## hydroxylated wurtzite ZnO(0001) (5.6 bridging OH/nm²), surface O atom (bonded to 2 H and Zn; donating 2 H bonds to O; 0.6 Å above the adsorbate-free surface's top heavy atom) beside reacted Si2Cl6 (split into Cl5Si2 (on O) and Cl (on Zn)), adsorbed at an areal density of 0.92/nm²
HSE06 ΔSCF on r2SCAN+rVV10 geometries results
remark: its lab check passed, but had no case like this; the slab has an unscreened polarization field; the slab's own field lowers the top's lines by roughly 0.2 eV against the substrate's; other products may be lower
O 1s core-level binding energy (CLBE, from the surface's pre-adsorption vacuum level, aligned to one measured peak): 535.96 eV
O 1s core-level shift with respect to the substrate line: 2.84 eV